Calculated properties

Crystal & Method & net magnetization [μ_B/atom] \\
\hline
pseudowollastonite-type BaGeO3 & DFT (r2SCAN) & 0.00 \\